A Fe-for-Co substitution (next to 8 Co and 4 Rh) in tetragonal Rh4Co5 (space group I4/mmm) (1 in every 15 substituted) was studied in GGA-PBEsol, where its ΔE_sub equals -0.08 eV.
Within r2SCAN meta-GGA, a (10-10) film of Ti6NiAs2 (about 12 Å thick (on the ordered crystal's own axes), with Hf for the outermost Ti) is found to have a computed E_gap of 0.00 eV.